Calculated properties

Task: estimate the transition-state theory on RPBE//r²SCAN+rVV10 result for the reaction Ge2H6(g) + H* → GeH3* + GeH4(g) (exchange with a surface group; the two bonds swap partners) at a surface Si atom on hydrogen-terminated Si(001)-2×1 surface, in-plane strain −3.0% (positive = tensile) (surface supercell of 2.22 nm²) (remark: not checked against measurements; a lower path may exist).
Answer: log10(rate/s⁻¹) per free site from the gas at 1 Torr, 400 °C -20.6, log10(rate/s⁻¹) per free site from the gas at 1 Torr, 600 °C -15.2, log10(rate/s⁻¹) per free site from the gas at 1 Torr, 800 °C -11.7 and log10(rate/s⁻¹) per free site from the gas at 1 Torr, 1000 °C -9.3

Q: What does transition-state theory on rev-vdW-DF2//r²SCAN+rVV10 give for the reaction O-BCl2* + H2O → O-BCl(OH)* + HCl (co-reactant's ligand exchange; following O-H* + BCl3 → O-BCl2* + HCl; the grafted B is bonded to one O of the surface) on hydroxylated α-cristobalite SiO2(101) with 4.9 single silanols per nm² (surface supercell of 1.63 nm²) (remark: r2SCAN+rVV10 missed its lab check on barriers)?
A: The log10(rate/s⁻¹) per free site from the gas at 1 Torr, 300 °C is 4.8, the log10(rate/s⁻¹) per free site from the gas at 1 Torr, 400 °C is 4.2, the log₁₀ of the first-order rate constant for reaction from the adsorbed state, in s⁻¹, at 100 °C is 8.6, the log₁₀ of the first-order rate constant for reaction from the adsorbed state, in s⁻¹, at 200 °C is 9.4, the log₁₀ of the first-order rate constant for reaction from the adsorbed state, in s⁻¹, at 300 °C is 9.9 and the log₁₀ of the first-order rate constant for reaction from the adsorbed state, in s⁻¹, at 400 °C is 10.2.